Ga2NiPd in P21 / r²SCAN / volume 13.6 Å³ per atom
Br3LaNPu in C2/m / r²SCAN+rVV10 / sizes of spin moments (with spin-orbit coupling, Pu) 4.00 μB
Zr4RuRh3 in P4/mmm / r²SCAN / unscreened plasma energy of free electrons 5.68 eV / lowest plasmon 11.42 eV / plasmonic quality −ε1/ε2 at 633 nm 0.10 / sunlight absorbed by an opaque piece 41 % / daylight through a 10 nm film 38 % / width of hyperbolic range 0.00 eV
La7Sn3 in C2/m / r²SCAN / nearest neighbours (La–Sn) 3.33 Å / nearest neighbours (La–La) 3.36 Å